{"compound": "LiGaSeS", "space_group": "P2/c, no. 13", "system": "2 + 2 superlattice", "method": "DFT-PBEsol", "volume [Å³/atom]": 17.6}
{"compound": "Au₂CuPdIn₃Sn", "space_group": "Pmm2, no. 25", "system": "1 + 1 superlattice", "method": "PET-OMAD-S (machine-learned potential)", "formation energy [eV/atom]": -0.22}
{"compound": "Bi₂O₂Te", "space_group": "I4/mmm, no. 139", "method": "MACE-MPA-0 (machine-learned potential)", "formation energy [eV/atom]": -1.04}
{"compound": "Y₂AlN₃", "space_group": "Immm, no. 71", "method": "SevenNet-l3i5 (machine-learned potential)", "volume [Å³/atom]": 12.9}
{"compound": "PtRuNi₂Si₄", "space_group": "Pm, no. 6", "method": "DFT-PBE", "theoretical band gap [eV]": 0.00}
{"compound": "GaSe", "system": "two-dimensional crystal, two layers, turned 180°, Se over Ga", "method": "DFT-r2SCAN", "theoretical smallest direct gap [eV]": 2.003}
{"compound": "WSeTe", "system": "two-dimensional crystal, two layers, turned 180°, Te over Se", "method": "HSE06@PBE", "theoretical smallest direct gap [eV]": 1.544}
{"compound": "InSe", "system": "two-dimensional crystal, two layers, turned 180°, Se over Se", "method": "rev-vdW-DF2", "binding energy of the two layers [J/m²]": 0.163}
{"compound": "CdI2-type HfS₂", "lab value": "bulk modulus = 31.9 GPa", "method": "PBE+D3(BJ)", "bulk modulus [GPa]": 41}
{"compound": "TaWSi₂C₄", "space_group": "P222₁, no. 17", "system": "2 + 2 superlattice", "method": "DFT-PBEsol", "volume [Å³/atom]": 11.8}
{"compound": "HfBiZn", "space_group": "P4/mmm, no. 123", "system": "1 + 1 superlattice", "method": "DFT-r2SCAN", "density of states within about 0.4 eV of the Fermi level [states/eV per atom]": 0.562}
{"compound": "Mg3Zn3SSe5", "space_group": "Cm", "system": "1 + 1 superlattice", "method": "GLLB-SC", "mean electron effective mass [m_e]": 0.18}
{"compound": "MgZnSnSiO₆", "space_group": "R3, no. 146", "system": "1 + 1 superlattice", "method": "DFT-PBEsol", "volume [Å³/atom]": 9.9}
{"compound": "RhGe", "space_group": "Pnma", "method": "DFT-PBEsol", "density of states within about 0.4 eV of the Fermi level [states/eV per atom]": 0.422}
{"compound": "Ga₂AlAs₂Sb", "space_group": "Imm2, no. 44", "method": "DFT-PBE", "formation energy [eV/atom]": -0.28}
{"compound": "ScInN₂", "space_group": "P3m1, no. 156", "system": "3 + 3 superlattice", "method": "DFT-PBEsol", "mean electron effective mass [m_e]": 0.18}
{"compound": "Th₂Sn₃Bi₃", "space_group": "R3̄m, no. 166", "system": "1 + 1 superlattice", "method": "PET-OMat-S (machine-learned potential)", "volume [Å³/atom]": 29.1}
{"compound": "Co2PdPtNi2", "space_group": "P3m1", "system": "2 + 2 superlattice", "method": "DFT (LDA)", "theoretical band gap [eV]": 0.00}
{"compound": "TaSSe", "system": "two-dimensional crystal, two layers, turned 180°, Se over S", "method": "DFT (LDA)", "density of states within about 0.2 eV of the Fermi level [states/eV per atom]": 0.809}
{"compound": "InS", "system": "two-dimensional crystal, two layers, parallel, S over S", "method": "PBE+D3(BJ)", "binding energy of the two layers [J/m²]": 0.179}
{"compound": "Ge₂Sb₂S₅", "system": "two-dimensional crystal, two layers, parallel, S over a deeper S", "method": "r2SCAN+rVV10", "binding energy of the two layers [J/m²]": 0.291}
{"compound": "FeRuSiP", "space_group": "Pm", "system": "1 + 1 superlattice", "method": "SevenNet-l3i5 (machine-learned potential)", "elastic Debye temperature [K]": 496.3}
{"compound": "Sr2SeSO6", "space_group": "Pm", "system": "1 + 1 superlattice", "method": "DFT-PBEsol", "volume [Å³/atom]": 14.5}
{"compound": "Ti₂Ni₂SiGe", "space_group": "R3m, no. 160", "system": "1 + 1 superlattice", "method": "GW (G₀W₀@PBE)", "theoretical band gap [eV]": 1.05}
{"compound": "face-centered cubic Au", "method": "DFT-PBEsol", "remark": "doubtful", "density of states within about 0.4 eV of the Fermi level [states/eV per atom]": 0.283}
{"compound": "Cd₄TeSSe₂", "space_group": "P3m1, no. 156", "system": "3 + 3 superlattice", "method": "Stillinger-Weber (force field)", "volume [Å³/atom]": 28.4}
{"compound": "WSiC₂", "space_group": "P6₃mc, no. 186", "method": "MACE-MPA-0 (machine-learned potential)", "elastic constant C44 [GPa]": 79.88, "highest zone-centre vibration of the computed cell [cm⁻¹]": 697.8}
{"compound": "HfTiSi2C4", "space_group": "P3m1", "system": "1 + 1 superlattice", "method": "MS2", "mean electron effective mass [m_e]": 0.59}
{"compound": "NiFe2Co", "space_group": "P-6m2", "method": "RPBE", "volume [Å³/atom]": 11.6}
{"compound": "Zn4S2TeSe", "space_group": "P-4m2", "system": "1 + 1 superlattice", "method": "DFT-PBE", "mean electron effective mass [m_e]": 0.12}
{"compound": "Pb₄GeCSn₂", "space_group": "P3m1, no. 156", "system": "1 + 1 superlattice", "method": "DFT-PBEsol", "density of states within about 0.4 eV of the Fermi level [states/eV per atom]": 0.446}
{"compound": "WTe2", "system": "sheet, two layers, parallel, Te over W", "method": "SCAN", "remark": "doubtful", "electron affinity [eV]": 3.66}